Formula & Space group & Functional & Remark & E$_{f}$ [eV atom⁻¹] & observed \\
\hline
Pd$_{6}$NiIn$_{2}$ & C2/m & GGA-PBEsol & - & -0.32 & - \\
Al$_{8}$P$_{2}$As$_{4}$BiSb & I$\bar{4}$2m & PET-OMat-S (machine-learned potential) & - & -0.36 & - \\
Ti$_{2}$NbGe$_{2}$ & P4/mbm & GGA-PBEsol & - & -0.70 & - \\
Ca$_{2}$Sc$_{3}$O$_{6}$ & C2/m & r²SCAN & - & -3.47 & - \\
Au$_{7}$AgCoSn$_{3}$ & Imm2 & optPBE-vdW & doubtful: it includes the strain energy of another functional's geometry & 0.04 & - \\
Ni$_{2}$CuSe$_{6}$ & C2/m & rVV10 & - & -0.17 & - \\
ordered LiTaSe$_{1.5}$S$_{0.5}$ & P3m1 & GGA-PBEsol & - & -1.12 & - \\
Ni2Cu3Pt3Al2 & Pm & r2SCAN+rVV10 & doubtful: it includes the strain energy of another functional's geometry & -0.25 & - \\
PdGeS & Pca21 & HSE & - & -0.52 & - \\
FeCo$_{3}$ & P6$_{3}$/mmc & r²SCAN & - & 0.03 & - \\
Fe$_{3}$Co$_{4}$ & I4/mmm & MACE-MPA-0 (machine-learned potential) & - & -0.03 & - \\
Co$_{2}$Pd$_{2}$Fe$_{3}$ & I4mm & HSE & doubtful: it includes the strain energy of another functional's geometry & -0.22 & - \\
Na$_{2}$O & P4$_{2}$/mnm & TM & doubtful: it includes the strain energy of another functional's geometry & -1.19 & Na2O (Fm-3m): formation enthalpy = -414.22 kJ/mol (298.15 K) \\
Co$_{2}$Mn$_{3}$ & C2/m & MACE-MPA-0 (machine-learned potential) & not the ground state & -0.02 & - \\
CsScCdCl$_{6}$ & P312 & AM05 & doubtful: it includes the strain energy of another functional's geometry & -1.87 & - \\
Cr2HgN & Pmmn & PET-OMat-S (machine-learned potential) & - & -0.09 & - \\
SrGa4Ge3 & P4/mmm & MACE-MPA-0 (machine-learned potential) & doubtful: it relaxed to a cell whose proportions differ from the given one's by over 8% & -0.13 & - \\
Sc$_{6}$BC & P2/m & MACE-MPA-0 (machine-learned potential) & - & -0.14 & - \\
In$_{6}$N$_{2}$P$_{3}$Sb & Pm & PET-OMat-S (machine-learned potential) & - & 0.02 & - \\
V2TiWS8 & Pmm2 & LDA & doubtful: it includes the strain energy of another functional's geometry & -1.19 & - \\
Sc3ZnS & Cmcm & MACE-MPA-0 (machine-learned potential) & - & -0.91 & - \\
Mg$_{3}$Hg$_{4}$Se$_{2}$Te$_{5}$ & R3m & BEEF-vdW & - & -0.47 & - \\
IrSBr & Pmmn & LDA & doubtful: it includes the strain energy of another functional's geometry & -0.56 & - \\
Ni2HfGe2 & I4/mmm & LDA & doubtful: it includes the strain energy of another functional's geometry & -0.51 & - \\